compound & space group & case & theory & remark & result \\
\hline
V9Ir & C2/m & (100) surface, 6.0 Å film & DFT (PBEsol) & doubtful & net magnetization 0.18 μB/atom \\
HgAgLiBr4 & I-4, tetragonal & - & DFT-LDA & - & E_form -0.95 eV atom⁻¹ \\
PtV3S7Te & R3m, rhombohedral & - & hybrid DFT (HSE06) & - & net magnetization 0.25 μB/atom \\
Ag6SrF8 & R-3, rhombohedral & - & hybrid DFT (HSE06) & - & calculated width of the largest electronic gap close to EF 2.462 eV; calculated ε(lowest unoccupied) − ε(highest occupied) 2.462 eV \\
Al2MoW & P4mm, tetragonal & - & DFT (PBEsol) & - & E_form -0.16 eV atom⁻¹ \\
BiAgSr & F-43m, cubic & - & hybrid DFT (HSE06) & - & calculated bandgap 0.00 eV \\
NbCuIn2 & P4/mmm & neutral Nb vacancy, 32-atom cell & hybrid DFT (HSE06) & - & N(E) within ~0.4 eV of EF 0.245 states/eV per atom \\
Sc4SbTe3 & I4/mmm & (100) surface, 8.7 Å film & HISS & - & E_vac − EF 3.09 eV \\
Y2Se3 & R-3c, rhombohedral & (10-11)-oriented surface, 8.8 Å slab & DFT (PBEsol) & - & specific surface energy 0.28 J/m2 \\
La8Ag2Al & C2/m & (110) surface, 9.8 Å film & DFT (r2SCAN) & - & average nearest-neighbor distance 3.096 Å; film thickness (nucleus to nucleus) 9.411 Å; shortest interatomic distance 3.028 Å \\
RhNiKCl6 & P312, trigonal & neutral nickel-on-chlorine antisite defect (Ni_Cl), periodic cell with 27 atoms & DFT (r2SCAN) & - & net spin magnetization integrated over the cell 6.999 μ_B; largest atomic spin magnetic moment 1.561 μ_B \\
Pt2Sn3S8Se2 & P3m1, trigonal & antimony replacing sulfur (Sb_S) (site 5 of 8), substitution level 1/24 & r²SCAN+D3(BJ) & - & lattice parameter a 3.675 Å; unit-cell edge length c 28.02 Å; average nearest-neighbor distance at the 3-coordinate dopant site 2.596 Å; ΔV/V (per-atom volumes) 0.074 % \\
Cr5MgS8 & I-4m2, tetragonal & - & DFT (PBEsol) & - & lattice parameter a 7.065 Å; unit-cell edge length c 9.991 Å \\
Au3Ag5 & Pmm2, orthorhombic & - & DFT-LDA & doubtful: it includes the strain energy of another functional's geometry & E_form -0.01 eV atom⁻¹ \\
Ni2YMgSi2 & P-3m1, trigonal & - & DFT (r2SCAN) & - & N(E) within ~0.2 eV of EF 0.476 states/eV per atom \\
AgYBaSSe2 & Cmcm, orthorhombic & neutral yttrium-on-silver antisite defect (Y_Ag), 36-atom supercell, elemental reference states & DFT (r2SCAN) & - & defect formation enthalpy ΔHf -0.20 eV \\
Cs2BaCdAs2 & P-4m2 & - & PET-OMAD-S+D3(BJ) (machine-learned potential) & - & elastic tensor component C44 5.73 GPa; ν (Hill average) 0.329; longitudinal wave speed cL in a polycrystal 2.633 km s⁻¹; transverse sound velocity vt of the polycrystalline aggregate 1.329 km s⁻¹; Debye temperature ΘD from the average sound velocity 136.9 K \\
IrCa6Sr2 & Fm-3m, cubic & lanthanum replacing calcium (La_Ca), substitution level 1/24 & BEEF-vdW & doubtful: it includes the strain energy of another functional's geometry & substitution energy -0.14 eV \\
Al5Pd & I4/mcm, tetragonal & tin replacing aluminum (Sn_Al) (9-fold site), substitution level 1/40 & DFT (PBEsol) & - & N(E) within ~0.4 eV of EF 0.266 states/eV per atom \\
Si4C & I41/amd & - & DFT (r2SCAN) & - & N(E) within ~0.2 eV of EF 0.083 states/eV per atom \\
Ba4Se3Te & I4/mmm, tetragonal & - & hybrid DFT (HSE06) & - & lattice parameter a 6.749 Å; unit-cell edge length c 13.45 Å; crystal density 4.953 g/cc; average nearest-neighbor distance 3.322 Å; average bond length from Ba to its 6 closest atoms 3.371 Å \\
Hf3ScTe8 & C2/m, monoclinic & - & r²SCAN-L & - & N(E) within ~0.4 eV of EF 0.290 states/eV per atom \\
Re2NiO8 & P-3m1, trigonal & neutral oxygen vacancy (V_O) (1-fold site), 33-atom supercell, elemental reference states & rVV10 & - & defect formation enthalpy ΔHf 3.75 eV \\
MgGeO3 & - & (110) film, about 8 Å thick, with Se for the outermost O & r²SCAN-L & - & ionization potential (IP) 4.94 eV \\
BiAuSr2O6 & C2/m, monoclinic & neutral gold vacancy (V_Au), periodic cell with 50 atoms & hybrid DFT (HSE06) & - & calculated width of the largest electronic gap close to EF 0.905 eV; calculated ε(lowest unoccupied) − ε(highest occupied) 0.612 eV; net spin magnetization integrated over the cell 3 μ_B; largest atomic spin magnetic moment 0.683 μ_B \\
GaSc3CN & P-3m1, trigonal & - & DFT (r2SCAN) & - & lattice parameter a 3.245 Å; unit-cell edge length c 19.78 Å \\
IrMnTiGe & F-43m, cubic & (110)-oriented surface, 10.5 Å slab & hybrid DFT (HSE06) & - & largest atomic spin magnetic moment 4.146 μ_B \\
Ba4AsP & P4/mmm, tetragonal & - & MACE-MPA-0 (machine-learned potential) & - & bulk modulus 28 GPa \\
CuSr2O2Br & R-3m, rhombohedral & tellurium replacing bromine (Te_Br), substitution level 1/4 & r²SCAN+D3(BJ)-ATM & - & substitution energy 3.21 eV \\
Rh2MoZr3 & P4/mmm, tetragonal & neutral molybdenum vacancy (V_Mo), 24-atom supercell, elemental reference states & PET-OMat-S (machine-learned potential) & - & defect formation enthalpy ΔHf 1.25 eV \\
SrAsH & R3m & - & DFT (r2SCAN) & - & calculated width of the largest electronic gap close to EF 1.008 eV; calculated ε(lowest unoccupied) − ε(highest occupied) 1.008 eV \\
Ag2Au3 & P4/m, tetragonal & - & EAM (force field) & - & bulk modulus 144 GPa \\